Computed values

Calculations on rhombohedral CaMnIn4O8 (R3m, rhombohedral) with r2SCAN+U yield a plasma frequency of 0.58 eV, a rms Fermi velocity of 2.02 ×10⁵ m/s, a resistivity times mean free path of 457 ×10⁻¹⁶ Ω m², a lowest plasma frequency of 0.56 eV, a highest plasma frequency of 0.61 eV and a resistivity times mean free path along best axis of 381 ×10⁻¹⁶ Ω m².

Calculations on tetragonal SrPt2GaSi (P4/nmm, tetragonal) with r2SCAN meta-GGA yield a plasma frequency of 4.23 eV, a rms Fermi velocity of 4.78 ×10⁵ m/s, a resistivity times mean free path of 14.9 ×10⁻¹⁶ Ω m², a lowest plasma frequency of 3.11 eV, a highest plasma frequency of 4.69 eV and a resistivity times mean free path along best axis of 11.8 ×10⁻¹⁶ Ω m².

Calculations on cubic NbVZn4 (F-43m, cubic) with r2SCAN meta-GGA yield a plasma frequency of 2.85 eV, a rms Fermi velocity of 2.30 ×10⁵ m/s, a resistivity times mean free path of 16.5 ×10⁻¹⁶ Ω m² and a spin polarisation of current of 11 %.

Calculations on tetragonal Y2Co4InGe3 (P-4m2, tetragonal) with r2SCAN meta-GGA yield a plasma frequency of 2.04 eV, a rms Fermi velocity of 2.19 ×10⁵ m/s, a resistivity times mean free path of 28.0 ×10⁻¹⁶ Ω m², a lowest plasma frequency of 1.49 eV, a highest plasma frequency of 2.27 eV and a resistivity times mean free path along best axis of 23.3 ×10⁻¹⁶ Ω m².